{"formula": "Au2Cu3", "sg": "P4/m", "case": "Ag substituting for Au, 1 in 12", "xc": "HSE06", "substitutional energy [eV]": 0.31}
{"formula": "CaIrB", "sg": "#12", "xc": "HISS", "N(E) within ~0.4 eV of EF [states/eV per atom]": 0.189}